Simulation summary

Calculations on ZnCuAuHf (F-43m, #216) with MVS yield an electronic density of states near the Fermi level (within about 0.2 eV) of 0.341 states/eV per atom and an average band velocity magnitude at E_F of 6.218 10⁵ m/s. With HSE12, we obtain for a neutral Hf vacancy in HfPtPd2 (Cmcm) (32-atom cell) (remark: doubtful: the average over energy may be far from the value at the Fermi level itself, and can even change the other way) an electronic density of states near the Fermi level (within about 0.4 eV) of 0.218 states/eV per atom.